Calculated properties

When dicobalt hexacarbonyl tert-butylacetylene adsorbed on amorphous SiO2 with 4.1 Si-CH3 per nm² (molecular adsorbate, areal density 0.69 nm⁻²) is calculated with r2SCAN+rVV10 (remark: one small patch, and a learned potential made the glass), the shortest nonbonded distance from adsorbate H to surface O is 2.31 Å and the largest change in Co-C bond length on adsorption is -0.010 Å.